When zinc metatitanate (ZnTiO3) [Cmc2_1] (ε_[010] = +3%, uniaxial) is calculated with SevenNet-0+D3(BJ) (machine-learned potential), the strain energy is 3.387 meV/atom and the longitudinal stress in uniaxial tension (+) or compression (−) is 3.172 GPa.
We ran r²SCAN on InAl2P2Sb [Cm] ([100] axis strained by +2.4%, remaining dimensions unchanged) and found that its strain energy is 6.014 meV/atom and its longitudinal stress in uniaxial tension (+) or compression (−) is 3.203 GPa.
We ran GGA-PBEsol on Ag2HgGeSe2Te2 [Fmm2] (ε_[100] = -3%, uniaxial) and found that its strain energy is 2.835 meV/atom and its longitudinal stress in uniaxial tension (+) or compression (−) is -1.072 GPa.
We ran SevenNet-0 (machine-learned potential) on Si2SnGe [Cc] (+2% uniaxial strain along [001], other dimensions held) and found that its strain energy is 2.886 meV/atom and its longitudinal stress in uniaxial tension (+) or compression (−) is 1.829 GPa.